Simulation summary

La<sub>3</sub>RhAl<sub>3</sub>Ge<sub>2</sub>(10-10) (P-62m), 6.2-Å-thick slab by DFT-r2SCAN (remark: doubtful) -> near-Fermi-level density of states (DOS, window half-width ≈ 0.2 eV) 0.590 states/eV per atom
BaMgAu<sub>2</sub>Zn<sub>2</sub>(10-10) (P-3m1), 7.8-Å-thick slab by optB88-vdW -> near-Fermi-level density of states (DOS, window half-width ≈ 0.2 eV) 0.431 states/eV per atom
Ni<sub>2</sub>HfGe<sub>2</sub> (P4/nmm) by r²SCAN-L -> near-Fermi-level density of states (DOS, window half-width ≈ 0.2 eV) 0.437 states/eV per atom
TiNbWAl (P4mm) by DFT-r2SCAN -> near-Fermi-level density of states (DOS, window half-width ≈ 0.2 eV) 0.528 states/eV per atom, ⟨v<sub>F</sub>⟩ 2.745 10⁵ m/s
Ti<sub>3</sub>InN(100) (C2/m), 13.3-Å-thick slab by DFT-PBEsol -> near-Fermi-level density of states (DOS, window half-width ≈ 0.2 eV) 0.861 states/eV per atom
Ti2TaRh3 (P4/mmm), (110) surface, 8.2 Å film by vdW-DF-C09 -> near-Fermi-level density of states (DOS, window half-width ≈ 0.2 eV) 0.963 states/eV per atom
WPt<sub>2</sub>Ni(100) (I4/mmm), 5.7-Å-thick slab by DFT (LDA) -> near-Fermi-level density of states (DOS, window half-width ≈ 0.2 eV) 1.147 states/eV per atom
FeNi<sub>5</sub>(110) (P4/mmm), 3.5-Å-thick slab by SOGGA -> near-Fermi-level density of states (DOS, window half-width ≈ 0.2 eV) 1.444 states/eV per atom, spin polarization near the Fermi level -73.17 %, highest spin moment of any atom 3.063 Bohr magnetons
Ni<sub>4</sub>ZnAl<sub>3</sub>(110) (P4/mmm), 8.1-Å-thick slab by HSE12 -> near-Fermi-level density of states (DOS, window half-width ≈ 0.2 eV) 0.347 states/eV per atom
V<sub>4</sub>Mo, film, in (0001) orientation,, roughly 9 Å in thickness, a {111} face of the cubic parent, outermost vanadium substituted with niobium by DFT-r2SCAN -> near-Fermi-level density of states (DOS, window half-width ≈ 0.2 eV) 1.476 states/eV per atom
V<sub>2</sub>Ti<sub>2</sub>O<sub>7</sub>(010) (C2/m), 8.6-Å-thick slab by DFT-PBEsol -> near-Fermi-level density of states (DOS, window half-width ≈ 0.2 eV) 0.544 states/eV per atom, spin polarization near the Fermi level 94.35 %, highest spin moment of any atom 1.595 Bohr magnetons
CuTiGe(11-20) (P6<sub>3</sub>mc), 4.1-Å-thick slab by r²SCAN+SOC -> near-Fermi-level density of states (DOS, window half-width ≈ 0.2 eV) 0.883 states/eV per atom